At the PBEsol ΔSCF on r2SCAN+rVV10 geometries level, a C atom (in C12H15HfO; bonded to H, 2 C and Hf; one of 8 alike) of the adsorbed product of the step O-Hf(MeCp)2(OMe)* + H2O + H2O → O-Hf(MeCp)2(OH)* + MeOH + H2O (earlier: Hf(MeCp)2Me(OMe) binds at O-H and loses Me as CH4) on α-cristobalite SiO2(101) slab with single (Q3) silanols at a coverage of 4.9 nm⁻² (surface coverage 0.61 nm⁻²) (remark: its lab check passed, but had no case like this; the product may have lower forms) shows an EB(C 1s) (adsorbate-free surface E_vac = 0, calibrated to one experimental line) of 290.28 eV.